Calculated properties

adsorbed CH3CO2H on the bare (10-10) facet of GaN, molecularly adsorbed at 1.01 per nm² | r²SCAN+rVV10 (remark: not checked against measurements; at best metastable, as a reacted form is lower in r2SCAN+rVV10) | adsorption energy, defined as E(adsorbate/surface) − E(surface) − E(free adsorbate) -1.63 eV
methylated a-SiO₂ (SiOCH model) with 2.8 Si-CH₃ and 1.4 OH per nm², tricarbonyl(trimethylenemethane)ruthenium adsorbed on a full inhibitor layer of methanesulfonic acid (bound by MeSO3H + OH* → CH3SO3* + H2O; 0.7 per nm²), surface cell area 1.45 nm² | optB88-vdW//r²SCAN+rVV10 (remark: not checked against measurements; one patch of a glass that a learned potential made; the slab may have a lower form) | molecular adsorption energy (negative if bound) -0.65 eV
the gas-phase ligand exchange TiBr4 + SiH3N(CH3)2 → Ti(N(CH3)2)Br3 + SiH3Br | r²SCAN-D4//ωB97X-D3(BJ) (remark: not checked against measurements) | ΔH‡ (298 K, singlet path, vs. separated reactants) 46.9 kJ/mol
K₃Au₅Tl (space group Imma), r2SCAN-optimized geometry with lattice parameters a < c < b | r²SCAN | G/A (ballistic) across (001) 0.180 ×10¹⁵ S/m² | G/A (ballistic) across (100) 0.227 ×10¹⁵ S/m² | G/A (ballistic) across (010) 0.163 ×10¹⁵ S/m² | G/A (ballistic) across (110) 0.226 ×10¹⁵ S/m² | G/A (ballistic) across (101) 0.212 ×10¹⁵ S/m² | G/A (ballistic) across (011) 0.175 ×10¹⁵ S/m²